Rhodium diffusion by exchange with a vacancy in TiSi (space group Pnma, no. 62) (Ti-site substitution plus Ti vacancy, b < c < a cell convention) was studied in DFT (r2SCAN), where its QB(Rh, TS) from Bader charge analysis equals -0.68 e, its μ(Rh) at the transition state equals 0 Bohr magnetons, its defect relaxation volume in the saddle-point configuration equals 1.5 Å^3, its minimum Rh-Si distance at the transition state equals 2.48 angstrom and its minimum Rh-Ti distance at the transition state equals 3.20 angstrom. Within DFT (r2SCAN), rhodium diffusion by exchange with a vacancy in TaSi2 (space group P6_222, no. 180) (on the Si sublattice, in a pair with one Si vacancy) is found to have a net atomic charge of Rh from Bader analysis, lowest-energy state of -0.81 e, a magnetic moment of the rhodium atom in the minimum-energy configuration of 0 Bohr magnetons, a relaxation volume in the lowest-energy state of 0.3 Å^3, a nearest rhodium-silicon separation in the lowest-energy state of 2.50 angstrom and a nearest rhodium-tantalum separation in the lowest-energy state of 2.58 angstrom. A surface Rh atom (bonded to 9 Rh, and to Cl and W of the adsorbate; 0.2 Å above the adsorbate-free surface's top heavy atom) beside intact adsorbed WOCl4 on uncovered (111) face of rhodium (at a coverage of 1.01/nm²) was studied in r2SCAN on r2SCAN+rVV10 geometries (remark: partly dissociated, with a bond stretched by over 18%; at best metastable, as a reacted form is lower), where its ground-state QTAIM charge of Rh equals 0.00 e and its final-state Bader charge of Rh, including the core-hole charge equals -0.11 e. Within DFT (r2SCAN), a substitutional rhodium atom in Os (space group P6_3/mmc, no. 194) is found to have a partial charge on rhodium from Bader analysis of -0.13 e, a Rh site moment, m(Rh) of 0 Bohr magnetons, a relaxation volume of -0.4 Å^3 and a minimum Rh-Os distance of 2.68 angstrom. Within DFT (r2SCAN), rhodium diffusing interstitially in MoC (space group P-6m2, no. 187) is found to have a net atomic charge of Rh from Bader analysis, lowest-energy state of -0.39 e, a magnetic moment of the rhodium atom in the minimum-energy configuration of 0 Bohr magnetons, a relaxation volume in the lowest-energy state of 18.3 Å^3, a nearest rhodium-carbon separation in the lowest-energy state of 2.03 angstrom and a nearest rhodium-molybdenum separation in the lowest-energy state of 2.27 angstrom. Rhodium diffusion by exchange with a vacancy in Ru2Al3 (space group I4/mmm, no. 139) (on the Ru sublattice, in a pair with one Ru vacancy) was studied in DFT (r2SCAN), where its net atomic charge of Rh from Bader analysis, lowest-energy state equals -2.89 e, its magnetic moment of the rhodium atom in the minimum-energy configuration equals 0 Bohr magnetons, its relaxation volume in the lowest-energy state equals -1.6 Å^3, its nearest rhodium-aluminum separation in the lowest-energy state equals 2.50 angstrom and its nearest rhodium-ruthenium separation in the lowest-energy state equals 2.99 angstrom. Within DFT (r2SCAN), an extra Rh atom in amorphous Si4O5N2 (charge +3, mean over cells' lowest sites) (remark: a learned potential made the glass) is found to have a Bader partial charge of rhodium of 1.08 e and a total spin magnetic moment of 1 Bohr magnetons. Within DFT (r2SCAN), a single Rh impurity atom in glassy SiO2 with 1 OH group to 6 Si (in the +3 charge state, mean over the most stable site of each cell) (remark: the glass is a bond-switching model) is found to have a Bader partial charge of rhodium of 1.48 e and a total spin magnetic moment of 1.3 Bohr magnetons.